Simulation summary

Within HISS, regular Si-Si bond + F, near the SiO2/Si0.25Ge0.75(001) interface (Si0.25Ge0.75 relaxed) (0.7 Å deep in Si0.25Ge0.75, measured from interface 2) (remark: one site in one model; the passivant doesn't stay bonded at the defect; the defect moves or rebonds away from this site; the same calculation in HSE06 missed its lab check) is found to have a transition level above valence band of Si0.25Ge0.75 (+1/-1) of 0.39 eV.